Computed values

| Formula | Symmetry | Case | Method | Remark | Result |
|---|---|---|---|---|---|
| regular Al–O bond, near-interface, SiO₂ on Al₀.₂₅Ga₀.₇₅N polar faces | - | 0.1 Å into the amorphous SiO2 from interface 1, the metal face, (0001), of Al0.25Ga0.75N against SiO2, total charge 0, reaction: Al-O + H2 → Al-H + H-O | HISS | one path at one site in one model; not checked against measurements | E_a,rev 0.16 eV |
| cubic gallium monoarsenide | F4̄3m | Mn on Ga's site at the As core of the perfect 60° dislocation, Burgers vector 1/2⟨110⟩, line along ⟨110⟩, glide plane (111), core structure: glide set, with a 5/7 ring and a single period, one defect per 16.0 Å of line | HSE06 on r²SCAN geometries | not checked against measurements | thermodynamically stable defect charge state at the core, midgap Fermi level -1 e; most stable charge state in the bulk with the Fermi level at mid-gap -1 e; (0/-1) transition level above the bulk valence band maximum for the defect in bulk material 0.09 eV |
| RuAl | Pm-3m | Ta migration by the vacancy mechanism, starting from Ta on Ru's site and a vacancy of Ru, whose lowest pair has Ta moved to Al's site | PBEsol on r²SCAN geometries | not checked against measurements; an upper bound; activation energies built on it missed their lab check | migration barrier in all three dimensions 2.86 eV; E_saddle,max (solute hops) − E_min (solute–vacancy pair) 2.15 eV |
| In-Ga-Zn oxide (amorphous, 4:2:3 metal atomic ratio) | - | O atom (neighbours Ga at 1.88 Å (which has 4 O), Zn at 1.97 Å (4 O), Zn at 2.08 Å (4 O), In at 2.18 Å (6 O)), quenched, defect-free, sample ID 5, 1 eV broadening applied, energy calibrant: measured ZnO peak | r²SCAN with a full core hole | not checked against measurements; a learned potential made the glass | O K-edge σ_abs at peak 1 of 3 1.08 Mb; O K-edge XANES peak height (absolute cross section, 2nd of 3 peaks) 0.98 Mb; O K-edge absorption cross section at the 3rd of 3 peaks 0.44 Mb |
| alpha-Al2O3 | R-3c | Bi on Al's site, charge +1, spin 1/2, about C3 symmetry, nucleus: Al with 6 O at 1.82 to 2.00 Å, 3.43 Å from the atom with the most spin, mean of 3 alike | HSE06 | the isotropic part lacks core polarization | smallest-magnitude principal component of A(²⁷Al) -3.17 MHz; ²⁷Al principal hyperfine constant A_ii (middle in magnitude) -4.40 MHz; aluminum-27 A-tensor principal value with the largest magnitude -4.74 MHz |
| CH₃CH₂OH* dissociation to CH₃CH₂O* + H* on O/Ru(0001) with 9.8 O atoms/nm² | - | A = 1.02 nm² | harmonic transition-state theory on rev-vdW-DF2 | this method missed its lab check on clean surfaces' barriers; any barrier to entering the layer is left out | log10 of the reactive uptake coefficient at 300 °C, excluding site blocking by the layer -2.9 |
| β-Si₃N₄ (0001) surface without adsorbates | - | Si atom (bonded to 3 H and N) of intact adsorbed SiH3(NiPr2), 0.67 nm⁻² coverage | r²SCAN ΔSCF on r²SCAN+rVV10 geometries | not checked against measurements; the surface is metastable, as it has a lower form; at best metastable, as a reacted form is lower | Si 2p3/2 CLS (reference: Si bonded to 3 H and N in SiH₃(NiPr₂) gas) 1.21 eV; ΔE_IS(Si 2p3/2) vs. Si bonded to 3 H and N in gaseous SiH₃(NiPr₂) 2.69 eV; final-state relaxation contribution to the Si 2p3/2 BE shift with respect to the Si atom bonded to 3 H and N in the gas-phase SiH₃(NiPr₂) molecule -1.48 eV |
| amorphous Ta2O5 | - | reaction Ta-O + HBr → Ta-Br + H-O of one molecule with one Ta-O bond, at one 1.9 Å bond picked as typical, with the attacked Ta bonded to 6 O, and the leaving O to 3 Ta at angles of 125° and 140° to the bond | PBE0-D3(BJ) on r²SCAN+rVV10 geometries | the same calculation in r2SCAN+rVV10 missed its lab check on reaction energies; a learned potential made the glass; other bonds change too; the search is unsure in glasses with a metal; the molecule splits at another bond first; the attacked bond doesn't fully break | energy of reaction from the separated gas molecule and glass, negative when energetically favored 2.31 eV |
| amorphous indium-zinc oxide (2:1 In:Zn) | - | O atom (bonded to 4 In; 3.51 Å from the defect) at interstitial H (charge +1; as a hydroxyl; nearest metals Zn at 2.4 Å, In at 2.6 Å, Zn at 2.8 Å, In at 2.9 Å and In at 2.9 Å) | HSE06 on r²SCAN geometries | such values missed their lab check; a learned potential made the glass | ¹⁷O quadrupole coupling C_Q (eQV_zz/h) -2.15 MHz |
| amorphous In-Ga oxide (In:Ga = 1:1) | - | O atom (bonded to 1 In and 2 Ga; 3.74 Å from the defect) at an O vacancy (charge 0; the missing O was bonded to 1 In and 2 Ga; nearest metals Ga at 1.4 Å, In at 1.9 Å, Ga at 2.2 Å, In at 3.6 Å and Ga at 3.7 Å) | HSE06 on r²SCAN geometries | such values missed their lab check; a learned potential made the glass | ¹⁷O quadrupole coupling C_Q (eQV_zz/h) 5.52 MHz |
| Pt(111) surface step *Pt(acac)2 + *H → *Pt(acac) + *Hacac | - | Hacac: acetylacetone (enol), acac: acetylacetonate | rev-vdW-DF2 | the saddle is only one stage's, and another may be higher; DFT didn't follow the whole path | Pt–O distance in the transition state, breaking bond 2.02 Å; d(O–H) at the transition state for the incipient bond 1.28 Å; rigid-slab imaginary frequency at the first-order saddle point, given as a positive number 1027 cm-1; Q_ads^TS (Bader, net) 0.50 e; ZPE(TS) − ZPE(reactant state) -0.06 eV |
| Ta at the coincidence interface of Rh(111) with N-terminated TiN(111) | - | substituting on the most open Rh site, one solute atom per 1.00 nm², matched at 16:13 surface cells, rotated by 13.9°, TiN strained by -0.4% and -0.4% | r2SCAN | not checked against measurements; an idealized interface, with no sites tried inside the TiN | segregation energy ΔE_seg from a bulk Rh substitutional site (negative if bound) -0.11 eV |
| Rh(CH₂CHCH₂)₃(ads) → Rh(CH₂CHCH₂)₂(CH₂CHCH)(ads) + H(ads) on Rh(111) at a CH₂CHCH₂ precoverage of 1.9 nm⁻² | - | A = 1.57 nm² | rev-vdW-DF2 | this method missed its lab check on clean surfaces' barriers; the barrier may be far too high, as the path may not begin at the reactant's lowest pose | forward barrier E_a,fwd, referenced to the adsorbed reactant 1.01 eV |
| reaction Mo(C6H6)2* → Mo(cyclo[CCHCHCHCHCH])(C6H6)* + H* on Si-terminated tetragonal MoSi2(112) precovered with 3.6 N(CH3)2 per nm² | - | A = 1.65 nm² | RPBE//rev-vdW-DF2 | the surface itself rearranges | transition-state level on the energy profile, with the gas-phase reactant as zero 3.56 eV |
| Rh(CH2CHCH2)(CO)2 adsorbed on Si-terminated MnP-type RhSi(011) (axes b < a < c) precovered with 7.6 CH3 per nm² | - | 1.58 nm² cell | rev-vdW-DF2 | the layer rearranges into a higher form than its reference, and a lower one may exist; the search may have missed a lower arrangement of the layer | net Bader charge of the adsorbate -1.42 e; change in work function due to adsorption 0.00 eV; harmonic ν_max of the adsorbate 3158 cm-1 |
| hydroxylated monoclinic HfO2(001), with 7.6 bridging OH per nm² | - | surface Hf atom (bonded to 6 O, and to O of the adsorbate; 1.1 Å below the adsorbate-free surface's top heavy atom) beside reacted hexafluoroacetylacetone (enol) (split into C5HF6O2 (on Hf) and H (on O)), coverage 0.95 per nm² | PBEsol ΔSCF on r²SCAN+rVV10 geometries | its lab check passed, but had no case like this; its calibration, in a metal, may not carry over; other products may be lower; less sure for a transition metal in a compound | Hf 4f7/2 binding energy (referenced to the vacuum level of the adsorbate-free surface, calibrated to one measured line) 21.42 eV |
| uncovered monoclinic ZrO₂ (1̄11) | - | reaction Zr(CH3COO)2* + CH3COOH(g) → Zr(CH3COO)3* + H* (on O) at a top Zr atom (originally bonded to 6 O), cell area 1.33 nm² | ωB97M-V//r²SCAN+rVV10 | not checked against measurements; a state may be metastable | reaction energy ΔE for taking up the ligand -2.01 eV |
| tetragonal (P42/nmc) ZrO2 with Tm on 6.25% of the cation sites and compensating vacancies on 1.56% of the O sites | - | stress-free, one quasi-random Zr30Tm2O63 cell | LDA | the same calculation in r2SCAN+rVV10 missed its lab check | total energy difference with respect to the polar Pca2_1 polymorph -21.1 meV per formula unit |
| In-Ga-Zn oxide (amorphous, 2:3:1 metal atomic ratio) | - | O atom (neighbours Ga at 1.86 Å (which has 4 O), Ga at 1.87 Å (4 O), In at 2.20 Å (6 O)), quenched, defect-free, sample ID 6, 1 eV broadening applied, energy calibrant: measured ZnO peak | r²SCAN with half a core hole | such values missed their lab check; a learned potential made the glass | leading-edge position of the O K-edge XAS at σ_abs = 0.25 Mb 532.58 eV; intensity-weighted mean energy of the O K-edge absorption (528–548 eV) 538.66 eV; photon energy hν of the single maximum in the O K-edge photoabsorption cross-section 536.0 eV |
| 2H-MoTe₂ (space group P63/mmc) with O replacing 2.08% of the Te atoms (5.4×10²⁰ cm⁻³) | - | non-SOC calculation, bulk layered phase, ordered array of charge-neutral dopants, undoped lattice constants from r2SCAN+rVV10 | LAK on r²SCAN+rVV10 geometries | not checked against measurements | change in VBM energy due to doping, with the host atom cores as reference 0.065 eV; remaining spectral weight at the top of the valence band 91 %; atom-projected weight of O at the valence band edge E_V 1.8 %; doping-induced conduction band edge shift (aligned at the host cores) 0.039 eV; unfolded spectral weight of the conduction band minimum 92 %; CBM weight on O 0.3 % |
| bixbyite In₂O₃(111) fluorinated to 10.1 F nm⁻² | - | etch step *InF4 + HCl(g) → *InF4-Cl + H (on 1 F) (HCl splitting its H-Cl bond), in-plane cell area of 1.78 nm² | RPBE//r²SCAN+rVV10 | not checked against measurements; other bonds change too; the product isn't quite the equation's; the surface has many forms, and lower ones may exist | E_rxn (product minus isolated reactants) -0.21 eV |
| GaN(0001)–HfO₂ interface structure | - | N dangling bond (backed by three Ga) (charge -1; 0.9 Å into the GaN from the interface at the N face (000-1) of GaN; nearest its centre are N at 0.0 Å, Ga at 1.9 Å and Ga at 1.9 Å) in a stack | PBEsol on HSE06 geometries | atoms' shifts narrowly missed their lab check; one small model of the interface | initial-state N 1s XPS shift produced by the defect at a single atomic site 0.0 Å from its center -1.20 eV; initial-state Ga 2p core-electron binding energy shift (ΔCEBE) induced by the defect on one atom lying 1.9 Å from its centre, the 3rd of 3 classes at that radius from highest to lowest value -0.61 eV; defect-induced Ga 2p BE shift without final-state effects (one atom 1.9 Å from the defect center, 2nd highest signed value of the 3 site types there) -0.51 eV; defect-induced initial-state Ga 2p binding-energy shift for one atom 1.9 Å from the defect center (highest value among 3 site types at that distance) -0.42 eV; initial-state Hf 4f XPS shift produced by the defect at a single atomic site 2.6 Å from its center -0.14 eV; defect-induced N 1s core-level binding energy shift (initial-state approximation, mean of 2 atoms at 3.0 Å from the defect centre) -0.33 eV |
| aqueous equilibrium [MoO2(HPO4)(OH)(H2O)2]⁻ ⇌ [MoO3(HPO4)]²⁻ + 2 H2O + H⁺ | - | ligand, in any protonation state: phosphate | PBE0-D3(BJ)/SMD//B3LYP-D4 with 12 explicit outer waters | the same calculation in ωB97M-V/SMD missed its lab check; the method's mean absolute error on like measurements is 2.2 log units | pK_a at 25 °C -0.8 |
| O-site vacancy in 5:1 In:La amorphous oxide (cation atomic ratio) | - | - | DD-PBE0 | a learned potential made the glass; leaves out levels buried in the valence band; some of its traps are shallow in r2SCAN, and may ionise in a larger cell | standard deviation across sites of the occupied Kohn–Sham defect state energy, in the 0 charge state 0.42 eV |
| CH₃C(CH₂)NCH* → CH₂C(CH₂)NCH* + H* on the Ni/Si-terminated NiSi(010) surface (lattice parameters b < a < c) | - | - | RPBE//rev-vdW-DF2 | - | forward barrier E_a,fwd, referenced to the adsorbed reactant 1.12 eV |
| In-Ga-Zn oxide (amorphous, 2:1:2 metal atomic ratio) | - | In atom (bonded to 5 O; 3.93 Å from the defect) at an O vacancy with one H 2.1 Å away (charge -1; as H on metal; the missing O was bonded to 3 In and 1 Zn; the metals nearest to the vacant site are Zn at 1.7 Å, In at 1.7 Å, In at 2.1 Å, In at 2.6 Å and Zn at 3.6 Å) | r2SCAN | such values missed their lab check, which had only other elements; a learned potential made the glass; it may ionize in a larger cell; metals trap two of the electrons, and in HSE06 such forms are almost never as stable as charge +1 | ¹¹⁵In quadrupole coupling C_Q (eQV_zz/h) 153 MHz; η (EFG) 0.76 |
| supported Sn_5 on the bare CoSi₂(111) surface terminated by the Si-Co-Si trilayer | - | most stable 3D or vertical isomer | r²SCAN+rVV10 | - | min. d(Sn–Sn), intracluster 2.85 Å; closest contact with a surface Co atom 2.53 Å; total Bader charge of the cluster 1.16 e; net spin magnetisation of the cluster by Hirshfeld partitioning 0.0 μB; energy to detach the cluster from the support with its shape held frozen (positive if bound) 10.10 eV |
| bare, unpassivated (110) NiAl | - | O atom (bonded to H and C, and to Al of the surface) of intact adsorbed phenol, 1.08 nm⁻² coverage | RPBE ΔSCF on r²SCAN+rVV10 geometries | not checked against measurements | core-level O 1s binding-energy shift (relative to O bonded to H and C in gaseous phenol, after adding the adsorbate-free surface's work function) -0.85 eV |
| amorphous In-Ga-Zn oxide (In:Ga:Zn = 3:2:1) | - | Ga atom (bonded to 5 O at 1.87 to 2.05 Å), defect-free, quenched sample 7 | HSE06 on r²SCAN geometries | such values missed their lab check; a learned potential made the glass | C_Q(⁷¹Ga) -15.8 MHz |
| HfS₂, P-3m1 phase, with 2.08% of Hf replaced by Re (3.1 × 10^20 cm^-3) | - | non-SOC calculation, bulk layered phase, ordered array of charge-neutral dopants, undoped lattice constants from r2SCAN+rVV10 | r²SCAN on r²SCAN+rVV10 geometries | not checked against measurements | mean energy of the majority-spin Re d level in the valence band above the valence band edge -0.12 eV; bottom of the majority-spin Re d level in the valence band (above the valence band edge) -0.24 eV; top of the majority-spin Re d level in the valence band above the valence band edge -0.02 eV; fractional occupation of the majority-channel Re d level in the valence band 100 %; share on Re of the majority-spin Re d level in the valence band 41 % |
| rutile SnO2 | P42/mnm | Ru migration by the interstitial mechanism, path: the lowest for long-range travel, charge +2 | HSE06 | a change of spin could lower the barrier; a rival form or path lies close; not checked against measurements | ΔV_m (> 0 if the migration barrier rises under compression) 3.3 Å³ |
| orthorhombic titanium disilicide | Fddd | random distribution of F on the Si sublattice, 2.9 defects per 100 lattice sites, i.e. 4% of the Si sublattice, static lattice, directionally averaged | LDA + Kubo-Greenwood on PBEsol geometries | - | ρ_res 80.6 uOhm cm; residual resistivity per unit defect concentration 28 μΩ cm per % of sites |